First-principles data

DFT (r2SCAN) gives a slab model of the (100) surface of La-Au-Zn-Al compound LaAu2ZnAl (t ≈ 8 Å, outermost Al atoms replaced with Ge) a density of states within about 0.2 eV of the Fermi level of 0.534 states/eV per atom.